DFT results

| compound | symmetry | case | functional | distance between the Zn-Se neighbours that the load stretches most (at 27.5% tensile strain) [Å] | distance between the Zn-Se neighbours that the load stretches most (at 30% tensile strain) [Å] | distance between the Zn-Se neighbours that the load stretches most (at 32.5% tensile strain) [Å] | distance between the Zn-Se neighbours that the load stretches most (at 35% tensile strain) [Å] |
|---|---|---|---|---|---|---|---|
| zinc monoselenide | F-43m, cubic | tensile axis ∥ [110], all other σ_ij = 0 | DFT (r2SCAN) | 2.735 | 2.765 | 2.797 | 2.828 |